| Compound | Symmetry | System | Theory | Density of electronic states g(E) within roughly 0.2 eV on either side of the Fermi level [states/eV per atom] |
|---|---|---|---|---|
| AlBNP | Pmm2, orthorhombic | - | r²SCAN+rVV10 | 0.136 |
| Pb2Si3CGe4 | R3m, rhombohedral | at 4.5 GPa | AM05 | 0.242 |